Computed values

optB88-vdW//rev-vdW-DF2 gives N2 adsorbed on Ru(0001) precovered with 1.3 dmbd per nm² (1.59 nm² cell, dmbd: 2,3-dimethylbutadiene) (remark: the same calculation in rev-vdW-DF2 missed its lab check on clean surfaces) a surface binding energy of the adsorbate, Eb (negative if bound) of -0.75 eV.

HSE06 gives V_O with added Se near the a-Al₂O₃/a-InGaZnO₄ interface (0.2 Å into the amorphous InGaZnO4 from interface 1) (remark: one site in one model; one charge is only metastable; the glass itself may hold the carrier; includes a wider rearrangement of the stack; its depth differs with its charge; this method missed its lab check) a trap energy ET − EV for the +2/+1 transition, with respect to the a-InGaZnO₄ valence band of 2.78 eV.

r2SCAN+rVV10//rev-vdW-DF2 gives the decomposition of N(CH₃)₂* into CH₃NCH₂* and H* over Ni/Si-terminated NiSi(010) (lattice constants ordered b < a < c) (remark: the same calculation in rev-vdW-DF2 missed its lab check; the barrier may be too low, as DFT didn't follow the whole path) an activation energy from the adsorbed reactant of 0.68 eV.

RPBE predicts that Al-for-Si substitution at the fluorite NiSi₂ Σ3 (111)[11̄0] STGB (one solute atom per 0.88 nm²) (remark: not checked against measurements) has a Rice-Wang strengthening energy per solute atom (positive = strengthening, negative = embrittling), solute in its most stable site on either fracture surface of -0.43 eV.

DD-RSH-CAM predicts that interstitial N in cristobalite-like GeSe2 [I-42d] (remark: a lower state may be missing; this method missed its lab check) has a (0/+1) level relative to the valence band maximum of 1.07 eV, a donor ionization energy (0/+1) of 1.78 eV, an acceptor ionization energy (-1/0) of 1.65 eV and a (-1/0) level's depth below the conduction band minimum of 1.20 eV.

r2SCAN predicts that a Zn atom (bonded to 5 O; 2.30 Å from the defect) at an O vacancy (charge +2; the missing O was bonded to 2 In and 2 Zn; nearest metals Zn at 2.3 Å, Zn at 2.3 Å, In at 2.7 Å, In at 3.0 Å and Zn at 3.0 Å) in amorphous indium zinc oxide with an atomic In:Zn ratio of 1:2 (remark: such values missed their lab check; a learned potential made the glass) has a ⁶⁷Zn quadrupolar coupling constant C_Q of 20.7 MHz and an EFG asymmetry parameter η of 0.17.

r2SCAN ΔSCF on HSE06 geometries predicts that an O atom (bonded to 2 Hf at 1.97 to 2.31 Å and 1 Zr at 2.16 Å; 3.5 Å from the defect's centre; 2.3 Å into the amorphous Hf0.5Zr0.5O2 from the SiO2/Hf0.5Zr0.5O2 interface nearest the channel's lower face) at interstitial H (charge -1; 4.4 Å into the amorphous Hf0.5Zr0.5O2 from the SiO2/Hf0.5Zr0.5O2 interface nearest the channel's lower face) in a stack of Hf₀.₅Zr₀.₅O₂/SiO₂/Si(001) (remark: atoms' shifts narrowly missed their lab check; one small model of the interface; includes a wider rearrangement of the stack; includes this model's interface dipole; not converged with the cell's size) has an O 1s core-level shift (CLS) referenced to the mean binding energy within the a-SiO₂ on the channel's upper side in the absence of the defect of -2.05 eV.

LAK on r2SCAN geometries gives an O atom (bonded to 2 In and 2 Ga at 1.86 to 2.26 Å) in amorphous indium gallium oxide with an atomic In:Ga ratio of 2:1 (defect-free, quenched sample 8) (remark: such values missed their lab check; a learned potential made the glass) a C_Q(¹⁷O) of -2.34 MHz.